First-principles data

crystal, symmetry, system, functional, result
TiCoSi4, No. 166, "Ge atom occupying a Si lattice site (6-fold site), substituted fraction x = 1/16", r2SCAN, lattice constant a 3.634 Å; lattice constant c 22.92 Å; mean distance from the doped site to its 6 nearest neighbours 2.420 Å; change in volume per atom 0.817 %
TaMoRu3Pt3, No. 187, "Ag atom occupying a Ru lattice site, substituted fraction x = 1/9", r2SCAN, lattice constant a 5.567 Å; lattice constant c 4.436 Å; mean distance from the doped site to its 12 nearest neighbours 2.801 Å; change in volume per atom 0.985 %
Ta2Ru3Co3, No. 25, -, r2SCAN, lattice constant a 3.759 Å; lattice constant b 5.316 Å; lattice constant c 5.284 Å
HfTiAsP, No. 186, -, r2SCAN, lattice constant a 3.642 Å; lattice constant c 12.19 Å